Crystal & Space group & System & Functional & Remark & Electronic DOS in a window of about ±0.4 eV centered on the Fermi energy [states/eV per atom] \\
\hline
Ti2Pd2SiGe & P21/m & at 8 GPa & GAM & doubtful: the average over energy may be far from the value at the Fermi level itself, and can even change the other way & 0.471 \\